Computed values

AlN, Al vacancy complexed with Si substituting for Al, charge -2, atom: N with 3 Al at 1.78 to 1.80 Å, 2.1 Å from the defect
functional: HSE06 ΔSCF on r2SCAN geometries
remark: such values missed their lab check
core-level N 1s binding-energy shift (relative to the perfect crystal): -2.67 eV

Cl-covered Ge(110), reaction H2(g) + Cl* → H* + HCl(g) (exchange with a surface group; the two bonds swap partners) at a surface Ge atom, 1.36 nm² cell
functional: ωB97M-V//r2SCAN+rVV10 with a CCSD(T) cluster correction
remark: not checked against measurements; a higher saddle may lie on the way; includes the strain of a crowded layer
activation barrier (from the adsorbed state): 2.13 eV
transition-state energy (relative to the separated reactants): 2.07 eV
reverse barrier (from the adsorbed products): 2.18 eV

gas-phase reaction Zn(acac)2(NH2Me) → Zn(acac)2 + MeNH2, acac: acetylacetonato
functional: a collision-limit estimate on PBE0-D3(BJ)
remark: not checked against measurements; at the collision or kT/h limit
log10 of an upper bound on the high-pressure rate constant in s⁻¹ (300 °C): 13.1

GaN (P6$_{3}$mc), interstitial copper atom at an I₂-type stacking fault on (0001), in the q = +1 charge state
functional: PBEsol on r2SCAN geometries
remark: not checked against measurements
segregation energy (on the lowest site in the fault, negative if bound, from the side of the polar fault on which the guest's energy is lower): -0.072 eV

6-layer stack of BN in Ab Bc Ca Ab Bc Ca stacking, sites labeled bottom to top, uppercase for anions and lowercase for cations
functional: HSE06 on r2SCAN+rVV10 geometries
remark: not checked against measurements
share of the valence band maximum on layer 6 from the bottom: 0.00 %
conduction band minimum relative to the vacuum above (at M): -0.876 eV
share of the conduction band minimum on layer 1 from the bottom: 0.00 %
share of the conduction band minimum on layer 2 from the bottom: 2 %
share of the conduction band minimum on layer 3 from the bottom: 10 %
share of the conduction band minimum on layer 4 from the bottom: 24 %

the gas-phase ion-pair formation e⁻ + Mo(CO)4(SMe2) → Mo(CO)3(SMe2)⁻ + CO⁺ + e⁻
functional: B2GP-PLYP-D3(BJ)//ωB97X-D3(BJ)
remark: not checked against measurements
thermochemical threshold energy at 0 K: 14.68 eV

Ru(CH$_{3}$CH)* → Ru* + CH$_{3}$CH* on the Ru(0001) surface
functional: optB88-vdW//rev-vdW-DF2
remark: the same calculation in rev-vdW-DF2 missed its lab check
activation barrier from the adsorbed reactant: 0.39 eV

one Ga atom replacing one Si atom 4.4 Å under the Si-terminated (112) face of MoSi$_{2}$ in its tetragonal form
functional: BEEF-vdW on rescaled rev-vdW-DF2 geometries
remark: the same calculation in rev-vdW-DF2 missed its lab check on pure metals
substitution energy (Ga taken from gaseous GaH3 minus 3/2 H2, Si returned to solid Si): -0.66 eV